Computed values

1. MgCl2(10-14), reaction Mg* + Cl* + CH3COOH(g) → Mg(CH3COO)* + HCl(g) at a top Mg atom (originally bonded to 5 Cl), cell area 1.56 nm²: r2SCAN+rVV10 (remark: not checked against measurements) ligand uptake energy (negative = exothermic) -0.26 eV
2. interstitial H in amorphous In-Zn oxide (In:Zn = 2:1), 168-atom sample no. 3, Fermi level at the conduction band minimum, against ½H2: DD-PBE0 (remark: a learned potential made the glass; the activation energy is too high, to judge by measurements) E_f + E_m (lowest formation energy, long-range migration barrier), q = +1 0.02 eV
3. low-density amorphous structure of InGaZnO4 at 5.53 grams per cubic centimetre, In atom (neighbours O at 2.07, 2.08, 2.09, 2.11 and 2.20 Å; nearest metal In at 2.98 Å; 2.6 Å from the defect) at interstitial H (charge +1; as a hydroxyl; nearest metals In at 2.5 Å, In at 2.6 Å, Ga at 2.9 Å, In at 3.2 Å and In at 3.5 Å): HSE06 on r2SCAN geometries (remark: such values missed their lab check, which had only other elements; a learned potential made the glass) C_Q (e²qQ/h) of ¹¹⁵In 211 MHz, η_Q 0.65
4. the aqueous cleavage of the Si-H bond of SiH2(CH3)-H (a cluster model of hydrogen-rich SiC or SiCO) by HF, 3 further explicit waters, etchant at 1 mol/L, direct path with no adduct: PBE0-D3(BJ)/SMD//B3LYP-D4 (remark: this method missed its lab check; the change with temperature is unreliable) log10(k_Eyring/s⁻¹) per bond at 80 °C with 1 mol/L etchant -2.3
5. Al2 Pt1 (No. 225), isolated 0.42 nm thick (110) slab, 2-layer slab at 300 K, current in the [001] direction: PBEsol on rescaled r2SCAN geometries (remark: not checked against measurements) G_ball/W 6.20 G₀/nm, area-normalized ballistic conductance 1.15 ×10¹⁵ S/m², ratio of ballistic conductance per cross-sectional area to that of the bulk 1.25, electrical conductivity normalized to the bulk value for the same constant relaxation time 0.813
6. bare Cu(111), O atom (bonded to H and C; donating an H bond to O) of intact adsorbed 2,2,6,6-tetramethyl-3,5-heptanedione (enol), coverage 0.67 per nm²: r2SCAN on r2SCAN+rVV10 geometries Bader charge on O in the ground state -1.24 e, net Bader charge of the core-ionized oxygen atom, core-hole charge included -0.79 e, number of electrons gained by the adsorbate on core-hole formation from Bader analysis, which overestimates the charge transfer 0.60
7. a C dangling bond (backed by three C, a C on a Si site of the top layer) with added O near the interface of SiO2 on the polar faces of 4H-SiC (model 4), 1.1 Å into the 4H-SiC from interface 1, the Si face, (0001), of 4H-SiC against SiO2: HISS (remark: one site in one model; the site was built around H, so may be tight; a lower structure may be missing; the defect moves or rebonds away from this site; not checked against measurements) E_bind of O (isolated-atom reference, positive = stable against loss of the atom), same charge 0 with and without the atom 4.37 eV, energy released on binding a free O atom with the Fermi level in the middle of the 4H-SiC band gap 4.37 eV
8. clean a-HfO2, etch step NF3(g) → 2 F (each on 1 Hf) + NF (on 1 O), with the surface's Hf-O parted (NF3 breaking its N-F bond), cell area 1.19 nm²: HSE06-D3(BJ)//r2SCAN+rVV10 (remark: not checked against measurements; one patch of a glass that a learned potential made) adsorption energy before reaction (negative if bound) -0.47 eV, product energy with respect to the separated reactants -4.85 eV
9. reaction Ni(tmeda)Cl* + AlH(CH3)2Cl* → NiH(tmeda)Cl* + Al(CH3)2Cl* on Al-terminated NiAl(100), tmeda: tetramethylethylenediamine: harmonic transition-state theory on optB88-vdW//rev-vdW-DF2 (remark: the same calculation in rev-vdW-DF2 missed its lab check on barriers; a bond is so stretched that an adsorbate may be little more than its pieces; the barrier may be far too high, as the path may not begin at the reactant's lowest pose; no saddle, as the path falls straight to the products) log10 k_fwd (s⁻¹ per site, unit coverages) at 200 °C 6.8, log10 k_fwd (s⁻¹ per site, unit coverages) at 300 °C 7.6, log10 k_fwd (s⁻¹ per site, unit coverages) at 400 °C 8.3
10. Zn interstitial in a-Ta50N32O18, initially placed in the largest voids and relaxed, averaged over sites: r2SCAN (remark: this method missed its lab check; a learned potential made the glass; the glass settled further at some sites; single hops understate the barrier to diffusion) migration barrier of the lowest-energy single hop, relative to its starting site 1.04 eV, E_sol at the saddle point of the easiest hop, referenced to bulk Zn 1.90 eV
11. amorphous SiO2 bearing 2.1 trimethylsiloxy (OSiMe3) groups and 2.1 OH per nm², C atom (in C3H6O2; bonded to 2 H and 2 C) of reacted EtCOOH (turned into C4H9O2 (with CH3 from the slab, on Si)), coverage = 0.69/nm2: r2SCAN on r2SCAN+rVV10 geometries (remark: one small patch, and a learned potential made the glass; the surface is metastable, as it has a lower form; other products may be lower) Bader charge on C in the ground state 0.07 e, net Bader charge of the core-ionized carbon atom, core-hole charge included -1.07 e, number of electrons gained by the adsorbate on core-hole formation from Bader analysis, which overestimates the charge transfer 0.23
12. SiH3CH3 adsorbed on silicon-terminated Mo3Si(110) after deposition of 8.9 at./nm² of silicon, A = 1.35 nm²: optB88-vdW//rev-vdW-DF2 (remark: the same calculation in rev-vdW-DF2 missed its lab check on clean surfaces) energy of adsorption (negative = exothermic) -0.47 eV
13. amorphous In-Ga oxide (In:Ga = 3:1), O atom (bonded to 3 In and 1 Ga; 2.70 Å from the defect) at an O vacancy holding two H (charge +2; as one H on metal and a hydroxyl; the missing O was bonded to 3 In and 1 Ga; nearest metals Ga at 2.0 Å, In at 2.1 Å, In at 2.2 Å, In at 2.4 Å and In at 3.6 Å): LAK on r2SCAN geometries (remark: such values missed their lab check; a learned potential made the glass) ¹⁷O quadrupolar coupling constant C_Q -2.15 MHz
14. rutile SnO2, Cd substituting for Sn (CdSn), charge -1, spin 1/2, about C2h symmetry, nucleus: Sn with 6 O at 2.04 to 2.07 Å, 2.04 Å from the atom with the most spin, mean of 2 alike: HSE06 site spin magnetisation (Voronoi-cell integration) -0.002 electrons, l = 0 projected spin population in the atom's PAW sphere -0.003 electrons, p-orbital spin population in the atom's PAW sphere -0.002 electrons, d-projected spin magnetization within the atom's PAW sphere 0.004 electrons, f-projected spin magnetization within the atom's PAW sphere 0.001 electrons
15. Si, Zn at a substitutional site neighboring an O interstitial defect (Zn(Si)–O(i)), M_tot = 0 μ_B at q = 0, M_tot = 1 μ_B at q = -1, metastable state at q = 0: HSE06 (remark: from an extrapolated curve; such barriers missed their lab check, and real ones can be far lower) classical electron trapping barrier from configuration-coordinate potential energy curves, defect charge 0 before capture 0.00 eV
16. (K, Ta) co-doped Ruddlesden-Popper Sr4Ti3O10 (1 K on Sr sites and 1 Ta on Ti sites per 2 formula units), most stable configuration found, fully relaxed cell, C2 symmetry: r2SCAN+rVV10 (remark: not checked against measurements) mean distance between strontium and its coordinating neighbours 2.702 Å, minimum first-shell bond length R_min of Sr 2.504 Å, effective co-ordination number of strontium 10.0, maximum strontium offset with respect to its site in the ideal structure 0.20 Å, mean distance between potassium and its coordinating neighbours 2.720 Å, minimum first-shell bond length R_min of K 2.537 Å
17. H3PO4-mediated hydrolytic Ge–Ge scission of GeH(GeH3)(OH)-GeH3, a cluster model for germanium, in water, direct reaction in 1 M etchant without forming an adduct, 3 extra explicit solvent waters: PBE0-D3(BJ)/SMD//B3LYP-D4 (remark: this method missed its lab check; the change with temperature is unreliable; ωB97M-V's barriers for Ge and SiGe are far above those from measured etch rates) log10(k_Eyring/s⁻¹) per bond at 80 °C with 1 mol/L etchant -10.3, log10(k_Eyring/s⁻¹) per bond at 160 °C with 1 mol/L etchant -7.9
18. gaseous NbF5(PH3), name: pentafluoro(phosphine)niobium: G0W0@ωB97X-D3(BJ)//ωB97X-D3(BJ) (remark: not checked against measurements) IE of occupied level 1, numbered from the top with degenerate levels merged 12.0 eV, IE of occupied level 2, numbered from the top with degenerate levels merged 14.1 eV, IE of occupied level 3, numbered from the top with degenerate levels merged 14.7 eV, IE of occupied level 4, numbered from the top with degenerate levels merged 14.8 eV, IE of occupied level 5, numbered from the top with degenerate levels merged 15.3 eV, IE of occupied level 6, numbered from the top with degenerate levels merged 15.5 eV
19. thermal ALD of NiSi on Ni/Si-terminated NiSi(111) from Ni(tmeda)Cl2, then SiHCl3, then H2, doses: 10 Pa for 2 s then 100 Pa for 10 s then 100 Pa for 10 s, with 5 s purges, tmeda: tetramethylethylenediamine: a mean-field microkinetic model on RPBE//rev-vdW-DF2 (worse than guessing on published processes) (remark: this model missed its lab check; growth from the precursor alone may be false; the model has no sink for the precursor's carbon, so any that stays limits growth; some by-products' volatility is assumed; the precursor may be bound too weakly, as this method favours another spin; no growth of NiSi; that may be false, as this functional puts deposition too far uphill) net Ni deposition per ALD cycle at 300 °C 0.0062 atoms/nm², net Si deposition per ALD cycle at 300 °C 0.00 atoms/nm², net Ni deposition per ALD cycle at 400 °C 0.036 atoms/nm², net Si deposition per ALD cycle at 400 °C 0.00 atoms/nm²
20. Hf(NH)F3* dissociation to HfNF3* + H* on the HfN(100) surface exposing both Hf and N: r2SCAN+rVV10//rev-vdW-DF2 (remark: this method puts whole depositions too far uphill) reaction energy relative to isolated adsorbed species, without coadsorbate interactions -0.03 eV
21. Ga1 N1, Be substituting for Ga neighboring a missing Ga atom (BeGa–VGa), M_tot = 1 μ_B at q = +1, M_tot = 0 μ_B at q = 0, metastable state at q = 0: DD-r2SCAN (remark: the same atoms are lower as another defect; such values missed their lab check) photon energy of vertical emission on electron capture at charge +1, if radiative 0.96 eV, vertical electron photoionization energy of the defect in charge state 0 2.39 eV, classical (Franck-Condon) emission energy for radiative hole capture at charge 0 1.31 eV, vertical absorption energy for exciting a valence band electron to the defect at charge +1 2.73 eV
22. ScAl (Pm-3m), free-standing 2.39 nm thick (110) film, 10 atomic layers: r2SCAN N(E_F) 0.419 states/(eV atom)
23. BP (F-43m) with 6.25% of the B atoms replaced by Si (2.7×10²¹ cm⁻³), non-SOC calculation, ordered array of neutral impurities, host at its undoped r2SCAN lattice constants: LAK on r2SCAN geometries (remark: the same calculation in HSE06 missed its lab check) optical effective mass for the same electron doping modeled by a rigid Fermi-level shift in the undoped host 0.452 m_e, bare plasma energy for the same number of electrons in the rigid bands of the undoped host 2.86 eV
24. Ge(110), with one H on each top Ge atom, after adsorbing 17.7 O per nm², removal of one surface atom as GeO(g), 1.36 nm² cell: RPBE//r2SCAN+rVV10 (remark: not checked against measurements; a rebuilt layer, which a real surface needn't reach; an upper bound) energy cost of removal at the easiest site found, with any ligands abstracted from the surface 2.04 eV
25. the reaction Al(N(CH3)2)3Cl* → Al(N(CH3)2)3* + Cl* on Al/Ru-terminated RuAl(110): optB88-vdW//rev-vdW-DF2 (remark: the same calculation in rev-vdW-DF2 missed its lab check) E_TS − E_IS, with the adsorbed reactant as initial state 0.49 eV
26. reaction Ni(CH3N(CH2)CH2CH(CH3)O)(dmap)* → Ni(dmap)* + CH3N(CH2)CH2CH(CH3)O* on Ni(111), dmap: 1-dimethylamino-2-propoxide: r2SCAN+rVV10//rev-vdW-DF2 (remark: the same calculation in rev-vdW-DF2 missed its lab check; its magnetic state may differ from rev-vdW-DF2's; the barrier may be too low, as DFT didn't follow the whole path) E_TS − E_IS, with the adsorbed reactant as initial state 0.66 eV
27. Ag (No. 225), Ag-site In impurity at the edge dislocation (b = 1/2⟨110⟩), Burgers vector b = 1/2⟨110⟩, ξ = ⟨112⟩, glide on (111), linear defect density of 1 per 9.9 Å: PBEsol distance between In and its closest neighboring atom at the core 2.81 Å, Loewdin partial charge of the indium atom at the dislocation core -1.24 e, separation between the most favourable binding site and the centre of the dislocation core 4.8 Å, excess Voronoi volume of its most stable site in the clean dislocation core 5.6 %
28. N replacing O near the interface of an amorphous Al2O3 layer on amorphous InGaZn4O7, site in the amorphous Al2O3 film, 5.2 Å off interface 1, CN = 3 (Al): HSE06 (remark: one site in one model; a metastable level; this method missed its lab check) defect level (0/-1) above E_V of a-Al2O3 2.18 eV, energy from the 0/-1 transition level up to the amorphous Al2O3 CBM 3.25 eV
29. amorphous mixed oxide of indium, gallium and zinc in the atomic proportions 5:1:3, O atom (bonded to 3 In; 3.43 Å from the defect) at an O vacancy holding two H (charge +2; as one H on metal and a hydroxyl; the missing O was bonded to 2 In, 1 Ga and 1 Zn; nearest metals In at 2.2 Å, Zn at 2.2 Å, In at 2.3 Å, Ga at 2.3 Å and In at 3.4 Å): r2SCAN (remark: not checked against measurements; a learned potential made the glass; without the cell's charged background, about 0.2 eV higher per unit of positive charge; with the core hole its sign may differ) initial-state ΔBE(O 1s) vs. the O mean in the defect-free film 0.22 eV, ΔE_B(O 1s, initial state) with respect to the same site in the defect-free cell 0.33 eV
30. clean monoclinic ZrO2(-111) surface, surface Zr atom (bonded to 6 O, and to N of the adsorbate; 1.3 Å below the adsorbate-free surface's top heavy atom) beside intact adsorbed SiH2(NEt2)2, coverage = 0.75/nm2: r2SCAN+rVV10 shortest Zr–O bond 2.03 Å, d_max(Zr–O) 2.32 Å, Zr–N(ads) bond length 2.50 Å
31. wurtzite ZnO with 8.33% Co on the cation sublattice, zero stress, single Zn44Co4O48 SQS, lowest-energy unconstrained switching path found, 48 f.u. reversed: r2SCAN (remark: not checked against measurements; a structure has almost no gap, so the k-mesh may be too coarse) ferroelectric switching energy barrier 61.2 meV per formula unit
32. the gas-phase ligand exchange TaF5 + Ga(CH3)3 → Ta(CH3)F4 + Ga(CH3)2F: PW6B95-D3(BJ)//ωB97X-D3(BJ) (remark: not checked against measurements) enthalpy of reaction at 298 K 30.0 kJ/mol